Calculated properties

Calculations on F6IrLiNi [No. 102] with r2SCAN+U yield a hole mass (in the ab plane) of 13 m_e and a hole mass (along c) of 32 m_e.
Calculations on C12H12Ho2N2O16 [No. 2] with r2SCAN+rVV10 yield an electrons per atom (filled shells, N 2p) of 3.1, a band centre from the valence band top (filled shells, N 2p) of -4.55 eV, an electrons per atom (filled shells, H 1s) of 0.5, a band centre from the valence band top (filled shells, H 1s) of -5.37 eV, an electrons per atom (filled shells, Ho 5d) of 1.2 and a band centre from the valence band top (filled shells, Ho 5d) of -4.29 eV.
With r2SCAN+rVV10 shifted to the HSE06 gap, we obtain for Ca2Cl8GePb [No. 10] an onset of direct absorption at 1 per μm of 4.47 eV, a calculated onset above band gap of 0.33 eV, an onset of direct absorption at 10 per μm of 4.81 eV, a direct absorption at 589 nm of 0.00 per μm and an efficiency of an ideal solar cell 0.5 μm thick by direct absorption of 0.0 %.
Calculations on Mg7Zn [I4/mmm] with r2SCAN yield a formation energy of 0.01 eV per atom.
With r2SCAN shifted to the HSE06 gap, we obtain for CaK2O6Te2 [No. 166] a refractive index at 589 nm (across c) of 1.89 and a refractive index at 589 nm (along c) of 1.71.
Calculations on Ba2Pd3AuSn4 [P-4m2] with r2SCAN yield a plasma frequency of 4.26 eV, a rms Fermi velocity of 5.84 ×10⁵ m/s, a resistivity times mean free path of 16.7 ×10⁻¹⁶ Ω m², a lowest plasma frequency of 2.80 eV, a highest plasma frequency of 4.83 eV and a resistivity times mean free path along best axis of 12.8 ×10⁻¹⁶ Ω m².
With r2SCAN, we obtain for Al2Y2Zn [No. 12] an electrons per atom (filled shells, Y 4d) of 2.1, a band centre from the Fermi level (filled shells, Y 4d) of -1.61 eV, an electrons per atom (filled shells, Zn 3d) of 9.9, a band centre from the Fermi level (filled shells, Zn 3d) of -7.34 eV, an electrons per atom (filled shells, Al 3p) of 2.6 and a band centre from the Fermi level (filled shells, Al 3p) of -2.01 eV.
With r2SCAN, we obtain for AlNiPdZr [No. 186] a mean Bader charge (Zr) of 1.71 e, a mean Bader charge (Ni) of -1.41 e, a mean Bader charge (Pd) of -1.85 e and a mean Bader charge (Al) of 1.55 e.
With r2SCAN, we obtain for AuBa2Ga7 [No. 99] a plasma frequency of 4.29 eV, a rms Fermi velocity of 6.98 ×10⁵ m/s, a resistivity times mean free path of 19.7 ×10⁻¹⁶ Ω m², a lowest plasma frequency of 2.88 eV, a highest plasma frequency of 4.84 eV and a resistivity times mean free path along best axis of 15.4 ×10⁻¹⁶ Ω m².
Calculations on AgO10P2V2 [No. 14] with r2SCAN+U yield a largest spin moment within a sphere of 0.72 μB and a best other order less best altermagnet of -2.5 meV per magnetic atom.
With r2SCAN, we obtain for TlPuTeO6 [C2/m] a nearest neighbours (Te–O) of 1.91 Å, a nearest neighbours (Pu–O) of 2.08 Å and a nearest neighbours (Tl–O) of 2.84 Å.
With HSE06, we obtain for LaO6OsTi [No. 149] a calculated band gap of 2.77 eV.
With r2SCAN, we obtain for Ba2CaPd4Sn3 [No. 115] an absorption of a small sphere in water (400 to 700 nm) of 26 μm²/μm³ and an absorption of a small sphere in water (700 to 1350 nm) of 7.8 μm²/μm³.
Calculations on AsAuSnTe3 [No. 11] with r2SCAN+rVV10 yield a distance to the next valence band of 0.13 eV.
Calculations on Au2Sn3Sr3 [No. 63] with r2SCAN (remark: metallic, and in good metals electrons carry most of the heat) yield a bulk over shear modulus of 1.69, a longitudinal sound speed of 3.49 km/s, a transverse sound speed of 2.01 km/s, a mean sound speed of 2.23 km/s, a Debye temperature of 218 K and a minimum lattice thermal conductivity of 0.45 W/(m K).
Calculations on YAu4Bi [P6/mmm] with r2SCAN yield a width of hyperbolic range of 0.00 eV and a mean interband ε2 from 800 to 2500 nm of 44.
With r2SCAN, we obtain for GaP2Ta5 [No. 140] a unscreened plasma energy of free electrons of 4.35 eV, a lowest plasmon of 21.27 eV, a sunlight absorbed by an opaque piece of 41 %, a daylight through a 10 nm film of 21 %, a width of hyperbolic range of 0.00 eV and a mean interband ε2 from 800 to 2500 nm of 39.
Calculations on MnN [No. 194] with r2SCAN yield an interband ε2 (3 eV) of 11 and an interband ε2 (5 eV) of 8.1.
With r2SCAN, we obtain for C14 Ru2Y a nearest neighbours (Ru–Ru) of 2.55 Å and a nearest neighbours (Y–Ru) of 3.08 Å.
Calculations on C4H2N5O6Rb [No. 7] with r2SCAN+rVV10 yield a shear modulus of 10.1 GPa, a Young's modulus of 26.5 GPa, a Poisson ratio of 0.31, a density of 2.37 g/cm³, a hydrostatic bulk modulus of 20.8 GPa and a universal anisotropy index of 2.3.
Calculations on Mn3TiO6 [P1] with r2SCAN+U yield a calculated least direct gap slope with log volume of 0.80 eV, a log moment slope with log volume of 0.19 and a hydrostatic bulk modulus of 129 GPa.
Calculations on Mo2O11P2 [No. 62] with r2SCAN shifted to the HSE06 gap yield an onset of direct absorption at 1 per μm of 3.19 eV, a calculated onset above band gap of 0.11 eV, an onset of direct absorption at 10 per μm of 3.39 eV, a direct absorption at 589 nm of 0.00 per μm and an efficiency of an ideal solar cell 0.5 μm thick by direct absorption of 2.7 %.
Calculations on KZnNpO5 [C2/c] with r2SCAN yield a mean Bader basin volume (K) of 19.3 Å³, a mean Bader basin volume (Zn) of 11.6 Å³, a mean Bader basin volume (Np) of 13.3 Å³ and a mean Bader basin volume (O) of 16.3 Å³.
Calculations on LuCrF6 [Fm-3m] with r2SCAN+U yield a net magnetic moment of 0.00 μB per atom.